Simulation summary

HSE03 run on SrLaCo2O5 (P4/mmm, no. 123) finished: density of states within about 0.4 eV of the Fermi energy = 0.065 states/eV per atom, electron spin polarization in an energy window around E_F = 11.11 %, largest on-site spin moment = 2.813 μ_B
rev-vdW-DF2 run on Au2InGa2 (P63/mmc, no. 194), neutral Au monovacancy, 30-atom cell finished: density of states within about 0.4 eV of the Fermi energy = 0.370 states/eV per atom
DFT (PBEsol) run on HfZr3Sb2As2 (P3m1, no. 156), neutral Hf-on-Sb antisite (next to 3 Hf and 3 Zr), 32-atom cell finished: density of states within about 0.4 eV of the Fermi energy = 0.496 states/eV per atom
HSE06 hybrid DFT run on Mg2Pd5Al (Pbam, no. 55) finished: density of states within about 0.4 eV of the Fermi energy = 0.181 states/eV per atom
DFT (PBEsol) run on HfTi4N4 (I4/m, no. 87), Pb dopant on a Ti site, 1 in 16 finished: density of states within about 0.4 eV of the Fermi energy = 0.465 states/eV per atom
DFT-LDA run on Ag4Cu5 (Cm, no. 8), Co dopant on a Cu site (site 2 of 5), 1 in 20 finished: density of states within about 0.4 eV of the Fermi energy = 0.371 states/eV per atom, electron spin polarization in an energy window around E_F = -19.07 %, total spin magnetic moment of the cell = 1.325 μ_B, largest on-site spin moment = 1.332 μ_B
HSE06 hybrid DFT run on Y6Sb2As3Te (P-1, no. 2), W dopant on a Sb site, 1 in 6 finished: density of states within about 0.4 eV of the Fermi energy = 0.239 states/eV per atom
r2SCAN+rVV10 run on ScNi4Cu (F-43m) finished: density of states within about 0.4 eV of the Fermi energy = 0.914 states/eV per atom
HSE06 hybrid DFT run on La5IrGa2 (Pbam, no. 55) finished: density of states within about 0.4 eV of the Fermi energy = 0.789 states/eV per atom
r2SCAN+SOC run on ZrS (P4/nmm), Li substituting for Zr, 6.25% Li finished: density of states within about 0.4 eV of the Fermi energy = 0.511 states/eV per atom
r2SCAN meta-GGA run on Ti6VMoC4 (R3m, no. 160), neutral C monovacancy (next to 6 Ti), 24-atom cell finished: density of states within about 0.4 eV of the Fermi energy = 0.809 states/eV per atom
DFT (PBEsol) run on BaFeNiP2 (C2, no. 5), neutral Ni monovacancy, 30-atom cell finished: density of states within about 0.4 eV of the Fermi energy = 0.683 states/eV per atom, total spin magnetic moment of the cell = 0.004 μ_B, largest on-site spin moment = 1.076 μ_B
r2SCAN meta-GGA run on La2Cu3ZnAl4 (P-4m2), neutral La vacancy, 30-atom cell finished: density of states within about 0.4 eV of the Fermi energy = 0.504 states/eV per atom
DFT-LDA run on PuGa6 (P4/nbm) (remark: not the ground state) finished: density of states within about 0.4 eV of the Fermi energy = 1.177 states/eV per atom, electron spin polarization in an energy window around E_F = 74.65 %, largest on-site spin moment = 4.977 μ_B
SCAN+rVV10 run on NbNi2Te2Se (P21/m) finished: density of states within about 0.4 eV of the Fermi energy = 0.526 states/eV per atom
r2SCAN meta-GGA run on Au5GaSn4 (P1, no. 1) finished: density of states within about 0.4 eV of the Fermi energy = 0.382 states/eV per atom